formula  system  method  remark  result
surface reaction CH$_3$CH$_2$OH(ads) → CH$_2$CH$_2$OH(ads) + H(ads) on Ir(111) precovered with 1.9 ethylcyclopentadienyl groups per nm²  1.61 nm² surface supercell  optB88-vdW//rev-vdW-DF2  the same calculation in rev-vdW-DF2 missed its lab check on clean surfaces' barriers  reaction barrier measured from the adsorbed reactant 1.02 eV; reverse activation energy relative to the separately adsorbed products 0.90 eV
loss of an H atom from surface-bound Mo((CH$_3$)$_3$CN)2(N(CH$_3$)$_2$)2, leaving Mo((CH$_3$)$_3$CN)2(CH$_3$NCH$_2$)(N(CH$_3$)$_2$)* and H* on Mo(321) with a 7.8 O/nm² precoverage  1.67 nm² surface supercell  optB88-vdW//rev-vdW-DF2  the same calculation in rev-vdW-DF2 missed its lab check on clean surfaces' barriers; the layer rearranges into a higher form than its reference, and a lower one may exist; it may split as it lands  reaction barrier measured from the adsorbed reactant 0.95 eV
reaction Ru(C6H6)(chd)* → Ru(cyclo[CCHCHCHCHCH])(chd)* + H* on Ru(10-15) precovered with 1.2 chd per nm²  1.69 nm² cell, chd: 1,3-cyclohexadiene  optB88-vdW//rev-vdW-DF2  the same calculation in rev-vdW-DF2 missed its lab check on clean surfaces' barriers; an adsorbate's ring lies on the surface, and has nearly left its metal  reaction barrier measured from the adsorbed reactant 0.78 eV
*CH$_3$CCH → *CH$_2$CCH + *H over Rh(100)  -  optB88-vdW//rev-vdW-DF2  the same calculation in rev-vdW-DF2 missed its lab check  reaction barrier measured from the adsorbed reactant 0.63 eV; transition-state energy referenced to the vapor-phase reactant -2.54 eV